At the rev-vdW-DF2 level, WHfS4 [P-6m2] shows an elastic constant C33 of 49.09 GPa, an elastic constant C44 of 8.99 GPa and a Poisson's ratio (Hill average) of 0.281.
At the PBEsol level, ScAuIn [P-62m] shows an elastic constant C33 of 122.8 GPa, an elastic constant C44 of 68.08 GPa, a Poisson's ratio (Hill average) of 0.280, a longitudinal speed of sound in a polycrystal of 4.248 km/s, a transverse speed of sound in a polycrystal of 2.350 km/s and an elastic Debye temperature of 287.6 K.
At the PBEsol level, MnNi3 [P6_3/mmc] shows an elastic constant C33 of 388.5 GPa, an elastic constant C44 of 77.77 GPa, a Poisson's ratio (Hill average) of 0.289, a longitudinal speed of sound in a polycrystal of 6.028 km/s, a transverse speed of sound in a polycrystal of 3.283 km/s and an elastic Debye temperature of 494.1 K.
At the HSE06 level, TiAgAl [P6_3/mmc] shows an elastic constant C33 of 196.1 GPa, an elastic constant C44 of 49.71 GPa, a Poisson's ratio (Hill average) of 0.274, a longitudinal speed of sound in a polycrystal of 5.778 km/s, a transverse speed of sound in a polycrystal of 3.223 km/s and an elastic Debye temperature of 419.5 K.